At the r²SCAN+rVV10 level, TaNbW5Mo (R3m, No. 160) (remark: doubtful: it includes the strain energy of another functional's geometry) shows an energy of formation of -0.05 eV/atom.
At the r2SCAN level, RuIn3 (P42/mnm, No. 136) ([001] axis strained by +3%, remaining dimensions unchanged) shows a mean electron mass of 0.72 m_e.